Computed values

unsupported 8-cation-layer (110) slab cleaved from ferroelectric o-ZrO2 (Pca21), top and bottom surfaces each with 3 adsorbed HCl per 37 Å² cell, polar direction c
functional: PBEsol on r2SCAN+rVV10 geometries
remark: not checked against measurements; sensitive to the arrangement of H
magnitude of the difference between its faces' vacuum levels: 0.01 eV

one Y atom on free-standing monolayer GaS with one S vacancy in the upper face
functional: HSE06+rVV10 on r2SCAN+rVV10 geometries
remark: the same calculation in r2SCAN+rVV10 missed its lab check; may not be converged; the highest hop lies on one face, not in the crossing
energy relative to the free atom (at the transition state for passing through): -2.81 eV
energy relative to an adatom on the pristine sheet (at the transition state for passing through): -1.12 eV

gaseous WS3, name: tungsten trisulfide
functional: PBE0-D3(BJ)//ωB97X-D3(BJ)
remark: not checked against measurements; lacks the spin-orbit correction
anion vertical detachment energy: 4.19 eV

gas-phase negative ion formation via e⁻ + MoCl2I → MoCl2 + I⁻
functional: PBE0-D3(BJ)//ωB97X-D3(BJ)
remark: not checked against measurements
thermochemical threshold energy at 0 K: -0.30 eV

reduced-density amorphous InGaZnO4 (ρ = 5.24 g cm⁻³), Ga atom (bonded to 4 O; 3.71 Å from the defect) at an O vacancy holding one H (charge +1; as H on metal; the missing O was bonded to 2 Ga and 2 Zn; nearest metals Ga at 1.8 Å, Ga at 1.9 Å, Zn at 2.6 Å, Zn at 3.3 Å and Zn at 3.6 Å)
functional: r²SCAN
remark: not checked against measurements; a learned potential made the glass; without the cell's charged background, about 0.2 eV higher per unit of positive charge; with the core hole its sign may differ
initial-state Ga 1s binding-energy shift (relative to its element's mean in the defect-free film): -0.47 eV
initial-state Ga 1s binding-energy shift (relative to the same atom without the defect): -0.14 eV

Si, interstitial Zr (Zr_i) diffusion, path: the lowest for long-range travel, charge +1
functional: r²SCAN
remark: a change of spin could lower the barrier; this method missed its lab check
migration volume (positive if pressure raises the barrier): 7.9 Å³
slope of the migration barrier with tensile biaxial strain in the (001) plane (minimum over orientations): -66 meV/%
slope of the migration barrier with tensile biaxial strain in the (001) plane (maximum over orientations): -58 meV/%
slope of the migration barrier with tensile strain under uniaxial stress along [110] (minimum over orientations): -101 meV/%
slope of the migration barrier with tensile strain under uniaxial stress along [110] (maximum over orientations): 40 meV/%

single Sb dopant replacing a host atom 3.9 Å under the Pd(100) surface
functional: rev-vdW-DF2
height of Sb above the clean surface's top atoms: -3.83 Å
displacement of Sb from the lattice site: 0.05 Å
distance from Sb to the nearest Pd: 2.77 Å
Bader charge of Sb: 0.79 e
largest displacement of a host atom: 0.09 Å

amorphous mixed oxide of indium, gallium and zinc in the atomic proportions 1:3:2, Ga atom (neighbours O at 1.80, 1.83 and 1.89 Å; nearest metal Ga at 3.17 Å; 1.89 Å from the defect) with the most spin in its sphere at an O vacancy (charge +1; the missing O was bonded to 2 Ga and 1 Zn; nearest metals Ga at 1.9 Å, Zn at 2.0 Å, Ga at 2.2 Å, Ga at 3.7 Å and Zn at 3.9 Å)
functional: r²SCAN
remark: a learned potential made the glass; this form is never the stable one in HSE06
net s spin on the atom (in its PAW sphere): 0.046 electrons
net p spin on the atom (in its PAW sphere): 0.072 electrons
net d spin on the atom (in its PAW sphere): 0.009 electrons

production of OH⁻ plus TeO(OH) by dissociative attachment of a free electron to vapor-phase TeO(OH)2
functional: B2GP-PLYP-D3(BJ)//ωB97X-D3(BJ)
remark: not checked against measurements
thermochemical threshold energy at 0 K: 1.40 eV

CaGe (#63), geometry optimized at the r²SCAN level, axis convention c < a < b
functional: HSE06 + Boltzmann transport with a constant relaxation time
remark: the same calculation in r2SCAN missed its lab check on Hall coefficients for a constant mean free path; the mean Hall coefficient's sign depends on the scattering that is assumed; so anisotropic that a polycrystal's value can lie far from the mean
ordinary weak-field Hall coefficient at 295 K (negative if electron-like) (field along a): -6.14 ×10⁻¹⁰ m³/C
ordinary weak-field Hall coefficient at 295 K (negative if electron-like) (field along b): 11.1 ×10⁻¹⁰ m³/C
ordinary weak-field Hall coefficient at 295 K (negative if electron-like) (field along c): 3.00 ×10⁻¹⁰ m³/C
ordinary weak-field Hall coefficient at 295 K (negative if electron-like) (averaged over directions): 2.65 ×10⁻¹⁰ m³/C

lone In ad-atom on Cu(111)
functional: r2SCAN+rVV10
remark: this method missed its lab check on metal adatoms
adsorption energy from the free atom (negative if bound): -2.927 eV

charge-compensated La/Ga co-doped polar orthorhombic ZrO2 (Pca2_1) with La on 3.12% and Ga on 3.12% of cation sites and vacancies on 1.56% of O sites, σ = 0, Zr30LaGaO63 SQS (one configuration), lowest path found for P reversal of 32 f.u., no constraint on the path
functional: DFT-LDA
remark: not checked against measurements
switching barrier: 22.7 meV per formula unit

bare Ru(0001), reaction tBuCOOH → O2CtBu* + H* (by O-H scission; tBuCOOH = pivalic acid), 1.01 nm² cell, gas at 10 Pa
functional: transition-state theory on rev-vdW-DF2//r2SCAN+rVV10
remark: this method missed its lab check on sticking probabilities; assumes that the H is carried off
log10 of the net rate per site in s⁻¹, ignoring competing reactions (150 °C): 4.4
log10 of the net rate per site in s⁻¹, ignoring competing reactions (250 °C): 4.4
log10 of the net rate per site in s⁻¹, ignoring competing reactions (350 °C): 4.3
log10 of the net rate per site in s⁻¹, ignoring competing reactions (450 °C): 4.2

SiH3(NiPr2) adsorbed on TiN(111), with a full layer of NH in the places of the next N, coverage 1.08 per nm², intact
functional: r2SCAN+rVV10
remark: not checked against measurements; an idealized termination
adsorption energy (negative if bound): -0.65 eV

gas-phase ligand exchange between RhCl(CO)2 and SiH2Cl2 to form RhH(CO)2 and SiHCl3
functional: r2SCAN-D4//ωB97X-D3(BJ)
remark: not checked against measurements
transition-state enthalpy at 298 K (relative to the separated reactants, singlet path, step 2 of 2): -53.9 kJ/mol

wurtzite AlN with B on 16.7% of the cation sites and Y on 16.7% of the cation sites, stress-free, one quasi-random Al32B8Y8N48 cell
functional: r2SCAN+rVV10
density: 3.697 g/cm³
effective polar phonon frequency (perpendicular to c): 558 cm-1
effective polar phonon frequency (along c): 505 cm-1

gaseous Ge(OH), name: hydroxogermanium
functional: ωB97X-D3(BJ)
Hirshfeld charge on the Ge atom: 0.18 e
Hirshfeld charge on the hydroxo ligand: -0.18 e
Hirshfeld spin population on the Ge atom: 0.93
Hirshfeld spin population on the hydroxo ligand: 0.07

HfO2(001) (monoclinic, clean surface), ordered monolayer of the sulfonic acid C12H26O3S (R-SO3H → RSO3* + H*, R = dodecyl, H* on a surface anion), 2.53 molecules per square nanometre, with 2 in the computational cell
functional: rev-vdW-DF2
remark: this kind of calculation missed its lab check; such changes were mostly too negative; includes a rearrangement of the surface
change in work function on coating (the step in the vacuum level, with no band bending): -1.35 eV

wurtzite Al0.67Sc0.33N with La on 4.17% of the cation sites, stress-free, one quasi-random Al30Sc16La2N48 cell, single domain
functional: HSE
remark: not checked against measurements
elastic constant C11: 289 GPa
elastic constant C12: 143 GPa
elastic constant C13: 127 GPa
elastic constant C33: 205 GPa
elastic constant C44: 95 GPa

stack of α-In2Se3-type Ga2Se3 (fourfold side down), α-In2Se3-type Ga2Se3 (fourfold side up) and α-In2Se3-type Ga2Se3 (fourfold side up) (bottom to top) in AbBcA BaCcB CbAaC stacking, stacking listed bottom to top, anions in uppercase
functional: rev-vdW-DF2 with spin-orbit coupling
remark: not checked against measurements; rough, as the gap is nearly or fully closed
mean electrostatic potential at layer 2's atoms minus layer 1's (from the bottom): -4.2 mV
mean electrostatic potential at layer 3's atoms minus layer 2's (from the bottom): 854.4 mV

Heusler Ni2NbGa (#225), cell and coordinates from the r²SCAN meta-GGA
functional: r2SCAN with spin–orbit coupling
remark: the lattice has imaginary phonons at 295 K in one or more functionals
ballistic conductance per area (across the (001) plane): 0.575 ×10¹⁵ S/m²
ballistic conductance per area (across the (110) plane): 0.595 ×10¹⁵ S/m²
ballistic conductance per area (across the (111) plane): 0.619 ×10¹⁵ S/m²

2H-WSe2 (P63/mmc), Cl on Se's site, 2H polytype, at the measured lattice, charge +1, atom: Se with 3 W at 2.53 Å and 1 Cl at 3.24 Å, 3.2 Å from the defect
functional: r²SCAN
Bader charge of Se (ground state): -0.52 e
change in the Bader charge of Se (from the perfect crystal): 0.02 e

layered Ruddlesden-Popper perovskite Sr3Ti2O7, (001) film clamped to the lattice of SrRuO3, space group I4/mmm, the ideal Ruddlesden-Popper cell's axes a ≤ b
functional: PBEsol on r2SCAN+rVV10 geometries
remark: not checked against measurements
mean Born effective charge of O along a: -3.05 e
mean Born effective charge of O along b: -3.05 e
mean Born effective charge of O along c: -2.84 e

gaseous pyridazine⁻, doublet, anion of: pyridazine
functional: ωB97X-D3(BJ)
remark: more diffuse functions might bind the anion more; the ion is at best metastable
least positive Hirshfeld charge on one CH group: -0.17 e
most positive Hirshfeld charge on one CH group: -0.05 e
Hirshfeld charge on each N atom: -0.28 e
lowest Hirshfeld spin population on one CH group: 0
highest Hirshfeld spin population on one CH group: 0.23
Hirshfeld spin population on each N atom: 0.27